According to DFT (r2SCAN), a freestanding nanowire (growth direction [100], diameter 0.65 nm) of cubic Al₃Sc (space group Pm3̄m) (8 atoms/cell, cell formula Al₆Sc₂, competing magnetic solution, m_max = 0.09 μ_B, Σm_i = 0.16 μ_B) has an energy difference E − ENM per 8-atom cell of -0.004 eV.
According to DFT-PBEsol, a freestanding nanowire (growth direction [100], diameter 0.63 nm) of cubic Pt (space group Fm3̄m) (8 atoms per unit cell, competing magnetic state with local moments up to 0.1 μ_B summing to 0.52 μ_B) has an energy difference E − ENM per 8-atom cell of -0.002 eV.